First-principles data

According to r²SCAN+U, SrCo2O4 [P21/m] has a centroid of the Sr-projected phonon DOS of 164 cm-1, a centroid of the Co-projected phonon DOS of 341 cm-1 and a centroid of the O-projected phonon DOS of 494 cm-1. According to r²SCAN+rVV10, PdHg₂Rb₂Br₈ [C2/m, no. 12] has a centroid of the Rb-projected phonon DOS of 68 cm-1, a centroid of the Hg-projected phonon DOS of 64 cm-1, a centroid of the Pd-projected phonon DOS of 150 cm-1 and a centroid of the Br-projected phonon DOS of 102 cm-1. According to r²SCAN+rVV10, SnSO₄ [Pnma, no. 62] has a centroid of the Sn-projected phonon DOS of 101 cm-1, a centroid of the S-projected phonon DOS of 669 cm-1 and a centroid of the O-projected phonon DOS of 490 cm-1. According to r²SCAN, Zn2MnS3 [Cc] has a centroid of the Zn-projected phonon DOS of 147 cm-1, a centroid of the Mn-projected phonon DOS of 168 cm-1 and a centroid of the S-projected phonon DOS of 266 cm-1. According to r²SCAN, In₂MgGeN₄ [I-42m, no. 121] has a centroid of the Mg-projected phonon DOS of 314 cm-1, a centroid of the In-projected phonon DOS of 164 cm-1, a centroid of the Ge-projected phonon DOS of 268 cm-1 and a centroid of the N-projected phonon DOS of 543 cm-1. At the r²SCAN+U level, SnInCo₂O₆ [R3, no. 146] shows a centroid of the Co-projected phonon DOS of 268 cm-1, a centroid of the In-projected phonon DOS of 173 cm-1, a centroid of the Sn-projected phonon DOS of 211 cm-1 and a centroid of the O-projected phonon DOS of 463 cm-1. According to r²SCAN, ZnTeO₄ [P2/c, no. 13] has a centroid of the Zn-projected phonon DOS of 167 cm-1, a centroid of the Te-projected phonon DOS of 251 cm-1 and a centroid of the O-projected phonon DOS of 468 cm-1. According to r²SCAN+rVV10, CaH₆S₄O₁₆ [P-1, no. 2] has a centroid of the Ca-projected phonon DOS of 224 cm-1, a centroid of the H-projected phonon DOS of 1597 cm-1, a centroid of the S-projected phonon DOS of 676 cm-1 and a centroid of the O-projected phonon DOS of 508 cm-1.